Compound, Space group, Functional, Result
BaZnF6 (barium zinc fluoride), "R-3m, no. 166", r²SCAN shifted to the HSE06 gap, refractive index at 589 nm (across c) 2.77; refractive index at 589 nm (along c) 3.11
Sr2Co(SeO3)3, "P-1, no. 2", r²SCAN+U shifted to the HSE06 gap, refractive index at 589 nm (at 45° from a) 1.83; refractive index at 589 nm (at 39° from b) 1.85; refractive index at 589 nm (at 44° from c) 1.88
Cs2BaV2O7, R-3m, r²SCAN shifted to the HSE06 gap, refractive index at 589 nm (across c) 1.78; refractive index at 589 nm (along c) 1.72
Y6IrO12 (yttrium iridium oxide), "R-3, no. 148", r²SCAN shifted to the HSE06 gap, refractive index at 589 nm (across c) 2.42; refractive index at 589 nm (along c) 2.43